First-principles data

crystal  symmetry  functional  remark  Sr4Zn3F14–Ba4Zn3F14 mixing energy (P-62m endmembers as reference) [meV atom⁻¹]
Ba2Sr2Zn3F14  P3, no. 143  MS-B86bl  doubtful: it includes the strain energy of another functional's geometry  2.733